SnPb2GeSe8 (P2/m) by rVV10 (remark: doubtful: the cell and its end members may not have kept one structure) => energy of mixing from Sn3GeSe8 and Pb3GeSe8 in the P2/m structure -3.704 meV/atom